a-InGaZnO4, O atom (bonded to 1 In, 1 Ga and 1 Zn; 2.97 Å from the defect) at an O vacancy holding one H (charge -1; as H on metal; the missing O was bonded to 2 Ga and 2 Zn; nearest metals Zn at 2.0 Å, Ga at 2.0 Å, Zn at 2.0 Å, Ga at 2.4 Å and Zn at 3.3 Å) by r²SCAN (remark: not checked against measurements; a learned potential made the glass; metals trap two of the electrons, and in HSE06 such forms are almost never as stable as charge +1; without the cell's charged background, about 0.2 eV higher per unit of positive charge; with the core hole its sign may differ) → O 1s BE shift (initial state only) vs. mean O BE of the defect-free film -0.11 eV, O 1s BE shift (initial state only, same atom, defective minus pristine) -0.20 eV
amorphous multicomponent oxide with In, Ga and Zn cations in a mole ratio of 3:1:2, O atom (bonded to 4 Zn; 3.43 Å from the defect) at an O vacancy (charge 0; the missing O was bonded to 2 In and 2 Zn; nearest metals Zn at 1.7 Å, In at 2.0 Å, Zn at 2.3 Å, In at 2.5 Å and In at 3.2 Å) by r²SCAN (remark: not checked against measurements; a learned potential made the glass; it may ionize in a larger cell; with the core hole its sign may differ) → O 1s BE shift (initial state only) vs. mean O BE of the defect-free film 0.57 eV, O 1s BE shift (initial state only, same atom, defective minus pristine) 0.15 eV
amorphous multicomponent oxide with In, Ga and Zn cations in a mole ratio of 2:1:1, O atom (bonded to 3 In and 1 Ga; 2.97 Å from the defect) at interstitial H (charge -1; as H on metal; nearest metals Ga at 1.9 Å, In at 2.0 Å, Zn at 2.5 Å, In at 3.0 Å and In at 3.1 Å) by r²SCAN (remark: not checked against measurements; a learned potential made the glass; usually not the lowest form at this charge; without the cell's charged background, about 0.2 eV higher per unit of positive charge; with the core hole its sign may differ) → O 1s BE shift (initial state only) vs. mean O BE of the defect-free film -0.23 eV, O 1s BE shift (initial state only, same atom, defective minus pristine) -0.04 eV
amorphous In-Ga-Zn oxide (In:Ga:Zn = 1:1:2), O atom (bonded to 1 In, 1 Ga and 1 Zn; 2.96 Å from the defect) at an O vacancy holding one H (charge -1; as H on metal; the missing O was bonded to 2 Ga and 1 Zn; nearest metals Ga at 1.6 Å, Zn at 2.0 Å, In at 3.0 Å, Zn at 3.2 Å and Zn at 3.4 Å) by r²SCAN (remark: not checked against measurements; a learned potential made the glass; it may ionize in a larger cell; metals trap two of the electrons, and in HSE06 such forms are almost never as stable as charge +1; includes a lasting rearrangement of the glass; without the cell's charged background, about 0.2 eV higher per unit of positive charge; with the core hole its sign may differ) → O 1s BE shift (initial state only) vs. mean O BE of the defect-free film -0.30 eV, O 1s BE shift (initial state only, same atom, defective minus pristine) -0.11 eV